Calculated properties

When the rubidium lanthanum rhenium nitride Rb2LaReN4 [No. 82] is calculated with hybrid DFT (HSE06), the unit-cell parameter a is 6.279 angstrom, the density is 5.248 g/cm^3 and the average nearest-neighbor distance ⟨d_NN⟩ is 2.191 angstrom.

When the strontium osmium fluoride SrOsF6 [No. 166] is calculated with DFT (PBEsol), the frequency of the lowest Γ-point optical mode (negative values denote imaginary frequencies) is -45.10 cm^-1.

When the Cu-Hg-Sn compound Cu4HgSn [No. 12] is calculated with PET-MAD-S 1.6 (machine-learned potential), the Hill shear modulus is 28.56 GPa, the E_Hill is 78.71 GPa, the Voigt-Reuss-Hill Poisson ratio ν_VRH is 0.378, the longitudinal wave velocity of the polycrystalline aggregate is 3.691 km/s, the v_t (polycrystal) is 1.635 km/s and the elastic Debye temperature θ_D is 223.5 K.

When the scandium gallium aluminum nitride Sc3GaAl2N6 [No. 8] (+1.6% uniaxial strain along [001]) is calculated with SCAN, the hole effective mass (harmonic mean over directions) is 0.643 m_0, the strain energy is 2.452 meV atom⁻¹ and the applied uniaxial stress (σ > 0 for tension) is 4.206 GPa.

We ran GW (G0W0@PBEsol) on the strontium calcium lead telluride SrCaPb2Te4 [No. 10] and found that its calculated electronic band gap is 2.03 eV.

When In5PAs3Sb [No. 44] is calculated with MS-PBEl, the average volume per atom is 29.7 Å^3/atom.

When C7H5NO5 [No. 2] (+0.75% biaxial strain in the (001) plane) is calculated with r2SCAN+D3(BJ) (remark: doubtful), the hole effective mass (harmonic mean over directions) is 3.457 m_0.

We ran DFT (r2SCAN) on the Pt-Pb compound Pt7Pb [No. 225] and found that its density of electronic states g(E) within roughly 0.2 eV on either side of the Fermi level is 1.111 states/eV per atom, its Hill shear modulus is 43.47 GPa, its E_Hill is 122.7 GPa, its stiffness matrix element C11 is 279.8 GPa, its stiffness matrix element C12 is 205.1 GPa and its stiffness matrix element C44 is 48.10 GPa.

We ran DFT (PBEsol) on the Ti-Nb-Mo compound Ti3Nb2Mo2 [No. 12] and found that its frequency of the lowest Γ-point optical mode (negative values denote imaginary frequencies) is 109.4 cm^-1.

When C7H9NO2Se [No. 1] (+1.2% uniaxial strain along [001]) is calculated with HSE06+D3, the calculated smallest direct gap is 5.224 eV, the strain energy is 0.113 meV atom⁻¹ and the applied uniaxial stress (σ > 0 for tension) is 0.353 GPa.

When the Co-Ni compound CoNi3 [No. 139] is calculated with DFT (PBEsol), the density of electronic states g(E) within roughly 0.2 eV on either side of the Fermi level is 1.281 states/eV per atom, the mean magnitude of the group velocity on the Fermi surface is 2.542 10⁵ m/s, the spin polarisation in the vicinity of the Fermi level is -74.95 %, the largest local spin magnetic moment μ_spin is 1.691 μ_B, the spin-orbit-induced magnetic anisotropy energy (positive for an easy axis) is 0.034 meV atom⁻¹ and the E_MCA/V (easy axis positive) is 0.518 MJ/m³. As measured, CoNi3 (Fm-3m) has an ordered moment of 1.9 μB (for Co, neutron diffraction).

We ran DFT (PBEsol) on the gold indium sulfide AuInS2 [No. 84] (remark: doubtful: it relaxed to a cell whose proportions differ from the given one's by over 8%; without LO-TO splitting) and found that its highest Γ-point phonon frequency is 340 cm^-1.

We ran DFT (PBEsol) on the Zr-Ti-Cu compound Zr2TiCu3 [No. 123] and found that its compression modulus is 134 GPa.

We ran DFT (PBEsol) on BaMgAsO4F [No. 15] (remark: doubtful) and found that its hole effective mass (harmonic mean over directions) is 2.470 m_0.

When the Ti-Mo-Fe compound Ti6MoFe [No. 139] (+2.25% uniaxial strain along [001], other dimensions held) is calculated with DFT (r2SCAN), the average nearest-neighbor distance ⟨d_NN⟩ is 2.700 angstrom, the distance from molybdenum to the closest atom in its first coordination shell is 2.631 angstrom and the longest Mo bond length in the first coordination shell is 2.631 angstrom.

When Ru2Pt4CoCu [C222] is calculated with hybrid DFT (HSE06) (remark: doubtful), the average volume per atom is 14.4 Å^3/atom.